Computed values

crystal  case  theory  ¹⁴N nuclear quadrupole coupling constant [MHz]  Voronoi spin population of the atom [electrons]
w-aluminum nitride  Os_Al, charge -1, spin 1, about C3v symmetry, nucleus: N with 3 Al at 1.87 Å and 1 Os at 2.17 Å, 2.17 Å from the atom with the most spin  r2SCAN on HSE06 geometries  2.01  0.030